First-principles data

DFT-PBEsol predicts that MgZnGa [P63/mmc] has a (ρλ)_c of 6.660 10⁻¹⁶ Ω m².

DFT-PBEsol gives SrMg5 [P6/mmm] a (ρλ)_c of 12.68 10⁻¹⁶ Ω m².

DFT-PBEsol gives yttrium gallium nitride (Y3GaN) [Pm-3m] (+1.6% axial strain in the [001] direction) a (ρλ)_c of 21.87 10⁻¹⁶ Ω m², an energy difference ΔE with respect to the unstrained lattice of 3.081 meV/atom and a stress along the uniaxial loading direction (positive for tension) of 2.911 GPa.

DFT-r2SCAN predicts that silver nickel phosphide (AgNiP) [I4/mmm] has a (ρλ)_c of 38.20 10⁻¹⁶ Ω m².

DFT-r2SCAN gives Mg2Hf3Cu [P4/mmm] a (ρλ)_c of 55.19 10⁻¹⁶ Ω m².

DFT-PBEsol gives intermetallic CaIrAl3 [I4mm] a (ρλ)_c of 12.31 10⁻¹⁶ Ω m².

DFT-r2SCAN predicts that LaNi2Al3 [P6/mmm] has a (ρλ)_c of 12.56 10⁻¹⁶ Ω m².

DFT-r2SCAN predicts that palladium aluminum silicide (PdAl4Si) [R-3m] has a (ρλ)_c of 27.32 10⁻¹⁶ Ω m².

DFT-r2SCAN gives La2Ag2SiGa [P3m1] a (ρλ)_c of 66.66 10⁻¹⁶ Ω m².

DFT-PBEsol predicts that rhodium platinum indium boride (Rh2PtInB) [P4/mmm] has a (ρλ)_c of 96.97 10⁻¹⁶ Ω m², a Poisson's ratio (Hill) of 0.341, a longitudinal acoustic velocity (polycrystalline average) of 5.077 km/s, a transverse acoustic velocity vT in polycrystalline form of 2.495 km/s and an elastic-constant Debye temperature TD of 345.8 K.

DFT-r2SCAN predicts that calcium nickel arsenide (CaNi2As2) [P-3m1] has a (ρλ)_c of 21.91 10⁻¹⁶ Ω m².

DFT-PBEsol predicts that Zn2ZrN2 [P-3m1] (on the lattice of Mg2ZrN2) has a (ρλ)_c of 80.36 10⁻¹⁶ Ω m².